{"formula": "SnGe2STe2", "sg": "No. 8", "xc": "PET-MAD-S 1.6 (machine-learned potential)", "Hill shear modulus [GPa]": 17.97, "Young's modulus E in the Hill approximation [GPa]": 43.91}